Calculated properties

Formula & Case & Functional & Remark & Result \\
\hline
a-HfO$_{2}$ slab with 6.7 surface OH per nm² & reaction C3H7O* + H2O → iPrOH + OH* at a full inhibitor layer of isopropanol (bound by iPrOH + OH* → C3H7O* + H2O; 5.0 per nm²), 1.19 nm² supercell, gas pressure 10 Pa & transition-state theory on HSE06-D3(BJ)//r2SCAN+rVV10 & r2SCAN+rVV10 missed its lab check on layers' densities and losses; an unconfirmed saddle; one patch of a glass that a learned potential made; the top comes before the co-reactant splits; with estimated vibrations & Arrhenius activation energy E$_{a}$ with the adsorbed state as initial state, T = 250 °C 0.88 eV; log10 k$_{fwd}$ (k$_{fwd}$ in s⁻¹, adsorbed reactant) at 250 °C 6.9; decadic logarithm of the reaction probability per incident molecule at 250 °C -3.9 \\
amorphous Si3N4 with 4.3 NH2 and 4.3 NH per nm², carrying the product of N-H* + MoO2(acac)2 → N-MoO2(acac)* + Hacac & reaction MoO2(acac)* + H2 → MoHO2* + Hacac, 2.33 nm² supercell, gas pressure 10 Pa & transition-state theory on r2SCAN+rVV10 & not checked against measurements; its edge-sharing tetrahedra may be unusually reactive; one patch of a glass that a learned potential made; the precursor's own reaction is doubtful; the reference surface relaxed to a lower form; the slab has a lower form & Arrhenius activation energy E$_{a}$ with the adsorbed state as initial state, T = 250 °C 1.36 eV; log₁₀ of the Arrhenius prefactor for the surface reaction starting from the adsorbed state, in s⁻¹, at 250 °C 10.1; log10 k$_{fwd}$ (k$_{fwd}$ in s⁻¹, adsorbed reactant) at 250 °C -2.9; decadic logarithm of the reverse reaction rate constant, k in s⁻¹, at 250 °C 10.4; decadic logarithm of the reaction probability per incident molecule at 250 °C -15.6 \\
amorphous SiO2 with 4.1 OH per nm² & reaction O-H* + HfCl4 → O-HfCl3* + HCl at a full inhibitor layer of (dimethylamino)dimethyl(3,3,3-trifluoropropyl)silane (bound by SiMe2(C2H4CF3)(NMe2) + H* → SiC5H10F3* + C2H7N; 2.1 per nm²), 1.45 nm² cell, gas at 10 Pa & transition-state theory on optB88-vdW//r2SCAN+rVV10 & not checked against measurements; one patch of a glass that a learned potential made; the slab has a lower form; with estimated vibrations & Arrhenius activation energy E$_{a}$ with the adsorbed state as initial state, T = 250 °C 0.82 eV; log10 k$_{fwd}$ (k$_{fwd}$ in s⁻¹, adsorbed reactant) at 250 °C 5.2; decadic logarithm of the reverse reaction rate constant, k in s⁻¹, at 250 °C 11.0; decadic logarithm of the reaction probability per incident molecule at 250 °C -5.1 \\
clean (10$\bar{1}$0) surface of ruthenium & reaction MoCl5 → MoCl4* + Cl*, 0.92 nm² supercell, gas pressure 10 Pa & transition-state theory on optB88-vdW//r2SCAN+rVV10 & r2SCAN+rVV10 missed its lab check on sticking probabilities; its electronic state is in doubt; r2SCAN+rVV10's magnetism here may be an artefact & Arrhenius activation energy E$_{a}$ with the adsorbed state as initial state, T = 250 °C 0.21 eV; log10 k$_{fwd}$ (k$_{fwd}$ in s⁻¹, adsorbed reactant) at 250 °C 10.8; decadic logarithm of the reaction probability per incident molecule at 250 °C 0.0 \\
clean (110) surface of tungsten & reaction [C4H9S]* + HfCl4 → Cl* + [C4H9S]HfCl3* at a full inhibitor layer of butanethiol (bound by BuSH → C4H9S* + ½ H2; 6.1 per nm²), less one molecule per cell,, 1.48 nm² supercell, gas pressure 10 Pa & transition-state theory on rev-vdW-DF2//r2SCAN+rVV10 & not checked against measurements; from a constrained structure, not a true saddle; the reference layer relaxed to a lower form; the top may be a constrained point on the way into the layer; with estimated vibrations & Arrhenius activation energy E$_{a}$ with the adsorbed state as initial state, T = 250 °C 0.75 eV; log10 k$_{fwd}$ (k$_{fwd}$ in s⁻¹, adsorbed reactant) at 250 °C 4.4; decadic logarithm of the reverse reaction rate constant, k in s⁻¹, at 250 °C 0.6; log10 of the forward turnover frequency in s⁻¹ at 250 °C, neglecting the reverse reaction -5.5 \\
pristine TiN(100) & reaction [C6H5N]H* + NiCp2 → [C6H5N]Ni(C5H5)* + CpH (NiCp2 = bis(cyclopentadienyl)nickel) at a full inhibitor layer of aniline (bound by aniline → C6H6N* + ½ H2; 4.5 per nm²), less one molecule per cell,, 1.78 nm² supercell, gas pressure 10 Pa & transition-state theory on optB88-vdW//r2SCAN+rVV10 & not checked against measurements; a spectator ligand has slipped on or left its metal; with estimated vibrations & Arrhenius activation energy E$_{a}$ with the adsorbed state as initial state, T = 250 °C 2.84 eV; log10 k$_{fwd}$ (k$_{fwd}$ in s⁻¹, adsorbed reactant) at 250 °C -14.4; decadic logarithm of the reverse reaction rate constant, k in s⁻¹, at 250 °C 7.8; decadic logarithm of the reaction probability per incident molecule at 250 °C -24.0 \\
NH$_{2}$/H-terminated Si(100)-(2×1) (one of each per dimer, all NH$_{2}$ on the same side of the dimer row) & reaction N-H* + HfCp(NMe2)3 → N-Hf(C5H5)(NMe2)2* + HNMe2 (HfCp(NMe2)3 = (cyclopentadienyl)tris(dimethylamido)hafnium), 1.18 nm² supercell, gas pressure 10 Pa & transition-state theory on optB88-vdW//r2SCAN+rVV10 & r2SCAN+rVV10 missed its lab check on sticking probabilities & Arrhenius activation energy E$_{a}$ with the adsorbed state as initial state, T = 250 °C 0.49 eV; log10 k$_{fwd}$ (k$_{fwd}$ in s⁻¹, adsorbed reactant) at 250 °C 5.7; decadic logarithm of the reverse reaction rate constant, k in s⁻¹, at 250 °C 8.6; decadic logarithm of the reaction probability per incident molecule at 250 °C -5.8 \\
clean (111) surface of copper & reaction Ta(NMe2)5 → Ta(NMe2)4* + NMe2* (Ta(NMe2)5 = pentakis(dimethylamido)tantalum) at a full inhibitor layer of aniline (bound by aniline → C6H6N* + ½ H2; 5.4 per nm²), 1.48 nm² supercell, gas pressure 10 Pa & transition-state theory on rev-vdW-DF2//r2SCAN+rVV10 & not checked against measurements; a higher saddle may lie on the way; a surface atom is drawn up, over an unknown barrier; an unconfirmed saddle; with estimated vibrations & Arrhenius activation energy E$_{a}$ with the adsorbed state as initial state, T = 250 °C 2.50 eV; log10 k$_{fwd}$ (k$_{fwd}$ in s⁻¹, adsorbed reactant) at 250 °C -10.0; log10 of the forward turnover frequency in s⁻¹ at 250 °C, neglecting the reverse reaction -21.3 \\
amorphous MoO$_{3}$ with 4.1 OH/nm² (model of the native oxide on Mo) & reaction O-H* + Ru(EtCp)2 → O-Ru(EtCp)* + EtCpH (Ru(EtCp)2 = bis(ethylcyclopentadienyl)ruthenium) at a full inhibitor layer of pyridine (bound by pyridine → C5H4N* + H*; 2.0 per nm²), less one molecule per cell,, 1.46 nm² supercell, gas pressure 10 Pa & transition-state theory on rev-vdW-DF2//r2SCAN+rVV10 & not checked against measurements; a structure isn't fully relaxed; from a constrained structure, not a true saddle; one patch of a glass that a learned potential made; with estimated vibrations & Arrhenius activation energy E$_{a}$ with the adsorbed state as initial state, T = 250 °C 1.09 eV; log10 k$_{fwd}$ (k$_{fwd}$ in s⁻¹, adsorbed reactant) at 250 °C 2.7; decadic logarithm of the reverse reaction rate constant, k in s⁻¹, at 250 °C 11.9; decadic logarithm of the reaction probability per incident molecule at 250 °C -10.6 \\
Si$_{0.5}$Ge$_{0.5}$(100) with OH on each dimer's Si and H on its Ge, on alternate sides of the row & reaction O-H* + MoF6 → O-MoF5* + HF, 1.22 nm² supercell, gas pressure 10 Pa & transition-state theory on r2SCAN+rVV10 & this method missed its lab check on sticking probabilities; an electron probably moves on adsorption; one random arrangement of the alloy & Arrhenius activation energy E$_{a}$ with the adsorbed state as initial state, T = 250 °C 0.48 eV; log₁₀ of the Arrhenius prefactor for the surface reaction starting from the adsorbed state, in s⁻¹, at 250 °C 11.1; log10 k$_{fwd}$ (k$_{fwd}$ in s⁻¹, adsorbed reactant) at 250 °C 6.5 \\
disordered RuO2 layer on Ru(0001), with 3.8 OH per nm² (a model of ruthenium's native oxide) & reaction C4H9S* + H2O → BuSH + OH* at a full inhibitor layer of butanethiol (bound by BuSH + OH* → C4H9S* + H2O; 3.8 per nm²), 1.57 nm² cell, gas at 10 Pa & transition-state theory on optB88-vdW//r2SCAN+rVV10 & r2SCAN+rVV10 missed its lab check on layers' densities and losses; a higher saddle may lie on the way; a structure isn't fully relaxed; its electronic state is in doubt; one patch of a glass that a learned potential made & Arrhenius activation energy E$_{a}$ with the adsorbed state as initial state, T = 250 °C 1.75 eV; log10 k$_{fwd}$ (k$_{fwd}$ in s⁻¹, adsorbed reactant) at 250 °C -2.7; decadic logarithm of the reverse reaction rate constant, k in s⁻¹, at 250 °C 12.7; decadic logarithm of the reaction probability per incident molecule at 250 °C -13.9 \\
amorphous Al2O3 with 7.2 OH per nm², carrying the product of O-H* + MoO2Br2 → O-MoO2Br* + HBr & reaction MoO2Br* + H2 → MoHO2* + HBr, 1.11 nm² cell, gas at 10 Pa & transition-state theory on optB88-vdW//r2SCAN+rVV10 & not checked against measurements; one patch of a glass that a learned potential made; the slab has a lower form & Arrhenius activation energy E$_{a}$ with the adsorbed state as initial state, T = 250 °C 1.64 eV; log10 k$_{fwd}$ (k$_{fwd}$ in s⁻¹, adsorbed reactant) at 250 °C -5.1; decadic logarithm of the reverse reaction rate constant, k in s⁻¹, at 250 °C 7.5; E$_{a}$ for desorption of the gaseous product (Arrhenius, 250 °C) 0.29 eV; log10 of the rate coefficient for desorption of the gaseous product in s⁻¹ at 250 °C 11.4; decadic logarithm of the reaction probability per incident molecule at 250 °C -17.9 \\